formula & symmetry & case & theory & result \\
\hline
(0001) VPt$_3$ surface & P6$_3$/mmc & 4.5 Å film & PBEsol+DMFT & maximum PM-phase persistent d-shell moment 0.699 Bohr magnetons; largest unscreened (instantaneous) d-shell local moment 2.047 Bohr magnetons; quasiparticle mass renormalization 1.388 \\
hafnium vanadium palladium telluride (HfVPd3Te10) & P1 & neutral tellurium vacancy (Vac(Te)) (site 5 of 10), 30-atom cell & PBEsol+DMFT & maximum PM-phase persistent d-shell moment 1.010 Bohr magnetons; largest unscreened (instantaneous) d-shell local moment 2.114 Bohr magnetons \\
Zr2TiSi2 & P4/mbm & (100) surface, 3.4 Å film & PBEsol+DMFT & maximum PM-phase persistent d-shell moment 0.979 Bohr magnetons; largest unscreened (instantaneous) d-shell local moment 1.829 Bohr magnetons; quasiparticle mass renormalization 1.564 \\
NiHfAs$_2$ & Pnma & - & PBEsol+DMFT & maximum PM-phase persistent d-shell moment 0.048 Bohr magnetons; largest unscreened (instantaneous) d-shell local moment 1.002 Bohr magnetons; quasiparticle mass renormalization 1.102 \\
V$_2$CrCo & P4/mmm & - & PBEsol+DMFT & maximum PM-phase persistent d-shell moment 0.466 Bohr magnetons; largest unscreened (instantaneous) d-shell local moment 1.893 Bohr magnetons; quasiparticle mass renormalization 1.520 \\
Fe$_2$CoGa & P4/mmm & Ru$_\text{Co}$, 1 in 8 & PBEsol+DMFT & maximum PM-phase persistent d-shell moment 1.922 Bohr magnetons; largest unscreened (instantaneous) d-shell local moment 2.382 Bohr magnetons \\
HfCrAlC & P-6m2 & Zn substituting for Al (next to 6 Al and 6 Cr), 1 in 8 & PBEsol+DMFT & maximum PM-phase persistent d-shell moment 1.019 Bohr magnetons; largest unscreened (instantaneous) d-shell local moment 2.209 Bohr magnetons \\
Ti$_2$Mo$_5$CrN$_8$ & P3m1 & B$_\text{N}$ (site 4 of 8), 12.5% B & PBEsol+DMFT & maximum PM-phase persistent d-shell moment 0.140 Bohr magnetons; largest unscreened (instantaneous) d-shell local moment 1.806 Bohr magnetons \\
(11-20) WRuB$_4$ surface & P-6m2 & 4.4 Å film & PBEsol+DMFT & maximum PM-phase persistent d-shell moment 0.108 Bohr magnetons; largest unscreened (instantaneous) d-shell local moment 1.525 Bohr magnetons; quasiparticle mass renormalization 1.047 \\
Co2Cu2Al & R-3m & Si substituting for Al, 1 in 7 & PBEsol+DMFT & maximum PM-phase persistent d-shell moment 0.363 Bohr magnetons; largest unscreened (instantaneous) d-shell local moment 1.448 Bohr magnetons \\
HfZrMoIr & F-43m & - & PBEsol+DMFT & maximum PM-phase persistent d-shell moment 0.203 Bohr magnetons; largest unscreened (instantaneous) d-shell local moment 1.689 Bohr magnetons; quasiparticle mass renormalization 1.095 \\
Ti$_2$Co$_3$Al$_2$ & R3m & - & PBEsol+DMFT & maximum PM-phase persistent d-shell moment 0.447 Bohr magnetons; largest unscreened (instantaneous) d-shell local moment 1.657 Bohr magnetons; quasiparticle mass renormalization 1.573 \\